Formula & Case & Method & Result \\
\hline
CH3NCH2(ads) → CH3NCH(ads) + H(ads) on the Mo(321) surface & - & rev-vdW-DF2 & d(C–H) at the transition state for the bond being cleaved 1.51 Å; TS imaginary mode frequency with a frozen slab (absolute value) 985 cm^-1; net Bader charge of the adsorbate at the transition state -0.90 e; ZPE difference between transition state and initial state -0.12 eV \\
the reaction CH2CH* → CH2C* + H* on Co(0001) & - & rev-vdW-DF2 & d(C–H) at the transition state for the bond being cleaved 1.60 Å; TS imaginary mode frequency with a frozen slab (absolute value) 723 cm^-1; net Bader charge of the adsorbate at the transition state -0.54 e; ZPE difference between transition state and initial state -0.10 eV \\
surface step CH2CNCH* + O* → CH2CNC* + OH* on the (111) face of iridium & - & rev-vdW-DF2 & d(C–H) at the transition state for the bond being cleaved 1.41 Å; length of the forming H-O bond in the transition state 1.23 Å; TS imaginary mode frequency with a frozen slab (absolute value) 1577 cm^-1; net Bader charge of the adsorbate at the transition state -1.11 e; ZPE difference between transition state and initial state -0.15 eV \\
reaction (Cp)* → cyclo[CCHCHCHCH]* + H* on Al/Ni-terminated NiAl(110) precovered with 12.8 Al per nm² & 0.94 nm² cell & rev-vdW-DF2 & d(C–H) at the transition state for the bond being cleaved 1.61 Å; TS imaginary mode frequency with a frozen slab (absolute value) 1034 cm^-1; ZPE difference between transition state and initial state -0.24 eV \\
CHCCHCHCHCHO(ads) → CHCCHCCHCHO(ads) + H(ads) on the Ru(0001) surface & - & rev-vdW-DF2 & d(C–H) at the transition state for the bond being cleaved 1.59 Å; TS imaginary mode frequency with a frozen slab (absolute value) 835 cm^-1; net Bader charge of the adsorbate at the transition state -1.29 e; ZPE difference between transition state and initial state -0.13 eV \\
CH2NH* → CHNH* + H* on the Si-terminated Mo3Si(110) surface & - & rev-vdW-DF2 & d(C–H) at the transition state for the bond being cleaved 1.59 Å; TS imaginary mode frequency with a frozen slab (absolute value) 608 cm^-1; net Bader charge of the adsorbate at the transition state -1.03 e; ZPE difference between transition state and initial state -0.18 eV \\
reaction Rh(MeCp)(chd)* + O* → Rh(cyclo[CH2CHCHCHCHCH])(MeCp)* + OH* on Rh(111) & chd: 1,3-cyclohexadiene & rev-vdW-DF2 & d(C–H) at the transition state for the bond being cleaved 1.31 Å; length of the forming H-O bond in the transition state 1.32 Å; TS imaginary mode frequency with a frozen slab (absolute value) 1147 cm^-1; net Bader charge of the adsorbate at the transition state -0.39 e; ZPE difference between transition state and initial state -0.13 eV \\
*CH2CC → *CHCC + *H on the Al/Sc-terminated Al3Sc(111) facet & - & rev-vdW-DF2 & d(C–H) at the transition state for the bond being cleaved 1.51 Å; TS imaginary mode frequency with a frozen slab (absolute value) 896 cm^-1; net Bader charge of the adsorbate at the transition state -2.52 e; ZPE difference between transition state and initial state -0.14 eV \\